r2SCAN ΔSCF on r2SCAN+rVV10 geometries gives a Ti atom (in C9H21O3Ti; bonded to 3 O, and to 2 O of the surface) of reacted Ti(OiPr)4 (split into C9H21O3Ti (on O and Zr) and C3H7O (on Zr)) on bare monoclinic-phase ZrO2 (-111) substrate (coverage 0.56 per nm²) (remark: not checked against measurements; other products may be lower; less sure for a transition metal in a compound) an initial-state part of the Ti 2p3/2 shift (relative to Ti bonded to 4 O in gaseous Ti(OiPr)4) of 1.62 eV.